Simulation summary

Compound	Symmetry	System	Theory	Remark	Result	experiment
ordered Ga0.2Sc0.4In0.4N	C2/m, no. 12	-	PBEsol	-	volume 11 Å³/atom	-
CsS3Si	P-1, no. 2	uniaxial strain ε = +1.5% along [100]	PBEsol	-	volume 28 Å³/atom	-
2H-CuAlO2	P63/mmc	+1.6% biaxial strain in the (10-10) plane	LDA	-	lowest optical phonon at the zone centre (negative if imaginary) 86.56 cm⁻¹	-
Al6CoIr2Nb2Ti	Cmmm, no. 65	-	HISS	-	volume 14 Å³/atom	-
AuPd2	Immm, no. 71	-	r2SCAN	-	electron-phonon coupling constant λ 0.279; electrons' mean free path at 300 K 14.47 nm	-
B2Nb4OSn	P-6m2, no. 187	-	PBEsol	-	elastic constant C33 310.6 GPa; elastic constant C44 72.25 GPa; Poisson's ratio (Hill average) 0.308; longitudinal speed of sound in a polycrystal 6.167 km/s; transverse speed of sound in a polycrystal 3.251 km/s; elastic Debye temperature 450.3 K	-
silicon diselenide	Ibam, no. 72	under 6 GPa	revPBE0	-	calculated band gap 2.8 eV	SiSe2 (phase not stated) at ambient pressure: band gap 2.4 eV
CSnV2 MAX phase	-	-	r2SCAN	-	calculated band gap 0.0 eV	-
NiAgC4N4	Cmcm	-	rVV10	-	volume 17 Å³/atom	-
magnesium orthotitanate	C2/m, no. 12	constrained to the Mg2ZrO4 lattice	CAM-B3LYP	-	calculated smallest direct gap 7.214 eV	-
Y2Sc2AlN5	R3m	-	PET-OMAD-S+D3(BJ) (machine-learned potential)	without LO-TO splitting	highest zone-center phonon frequency 664 cm-1	-
Al3AsPSb	Cm, no. 8	-	r2SCAN	doubtful	hole mass (harmonic mean over directions) 0.405 m_e	-